Simulation summary

TlMoF6 in Immm by r2SCAN+U (remark: the magnetic order is undecided) => maximum local magnetic moment 0.53 μB, net magnetization 0.06 T, energy by which FM order is favored over the best competing order 0.0 meV per magnetic atom
NiPtAl in P-3m1 by r2SCAN => cell volume per atom 13.1 A^3/atom
BiCdO2Cl in I4mm by r2SCAN+rVV10 => formation energy per atom -1.36 eV per atom
RbKS in Pnma by r2SCAN => ρ 2.67 g cm⁻³, decomposition energy (negative if stable) -8 meV per atom, cohesive energy 2.76 eV per atom